crystal; symmetry; theory; density of states within about 0.4 eV of the Fermi level [states/eV per atom]
Mg4P2Se; #123; PBE+D3(BJ); 0.370